Calculated properties

LAK gives Nb$_{8}$Ag$_{2}$O$_{21}$ in C2/m a computed minimum direct energy gap of 2.134 eV. DFT (PBE) predicts that CoFeSi$_{6}$P$_{6}$ in P2$_{1}$ has a formation energy of -0.3 eV/atom. DFT (PBE) predicts that ScInAl2N4 in Pm (+2.4% uniaxial strain along [010]) has a largest N–ligand distance in the first coordination shell of 2.201 Å and a strain averaged over the two transverse directions of -0.705 %. DFT (PBE) gives Cd$_{5}$S$_{2}$Se$_{2}$Te in I$\bar{4}$m2 a computed minimum direct energy gap of 0.538 eV.